| Formula | Symmetry | System | Method | Result | experiment |
|---|---|---|---|---|---|
| rock-salt TaC | Fm-3m | +1.6% biaxial strain in the (001) plane | r2SCAN | lowest optical phonon frequency at Γ (imaginary shown as negative) 485.6 1/cm; basal-plane resistivity due to electron-phonon scattering at 300 K 29.14 μΩ·cm; phonon-limited resistivity along the c axis at 300 K 19.56 μΩ·cm; electron-phonon coupling constant λ 1.193; electronic mean free path at T = 300 K 2.948 nm | unstrained TaC (Fm-3m): electron–phonon coupling constant 0.62; unstrained TaC (NaCl type, Fm-3m): resistivity 30 μΩ cm; unstrained TaC (fcc, Fm-3m): resistivity 30 μΩ cm (293 K) |
| hcp Hf | P63/mmc | - | PET-OMAD-S (machine-learned potential) | c$_{44}$ 41.09 GPa; highest Γ-point phonon frequency of the simulation cell 118.9 1/cm; VRH Poisson's ratio 0.294; speed of sound (longitudinal, polycrystalline) 3.372 km s⁻¹; aggregate shear-wave velocity V$_{S}$ 1.821 km s⁻¹; Θ$_{D}$ (elastic) 216.8 K | C44 55.7 GPa (hexagonal, single crystal, 293 K), Poisson's ratio 0.26 (hcp), longitudinal speed of sound 3840 m/s (polycrystal), transverse speed of sound 2000 m/s, or 2 km/s (hcp), Debye temperature 252 K (hex) |